Simulation summary

compound & case & theory & remark & result \\
\hline
α-phase Al2O3(0001) surface after hydroxylation, with an areal density of bridging OH of 15.3 nm⁻² & reaction O-H* + V(NMe2)4 → O-V(NMe2)3* + HNMe2 (first ligand exchange), 1.37 nm² cell & r2SCAN+rVV10 & this method missed its lab check on barriers & activation barrier from the adsorbed state 1.18 eV; energy of the transition state above the separated reactants 0.37 eV; Eb,rev referenced to the adsorbed products 1.70 eV; energetic span of the reaction path, desorption included (largest rise from any state to a later one) 1.18 eV \\
second saddle point on the aqueous HF2⁻ cleavage path of the Ge-Ge bond of Ge(GeH3)(OH)2-GeH3 (cluster model of germanium) & 2 further explicit waters, etchant at 1 mol/L, direct path with no adduct; at this point: 3 H transfers & B3LYP-D4/C-PCM & - & Ge–Ge distance to the leaving group 4.112 Å; magnitude of the imaginary wavenumber 1409 1/cm \\